HSE06 gives the F-vacancy pair (F_i–v_Ga) in wurtzite gallium mononitride (No. 186) (charge +1, spin 3/2, about C3v symmetry, nucleus: Ga with 4 N at 1.94 to 1.96 Å, 4.71 Å from the atom with the most spin, mean of 6 alike) (remark: a state with opposed spins is lower; the ground state is unsure; the isotropic part lacks core polarization) a ⁶⁹Ga isotropic hyperfine coupling of 1.86 MHz and a ⁶⁹Ga anisotropic hyperfine parameter b (A∥ = a + 2b) of 0.70 MHz.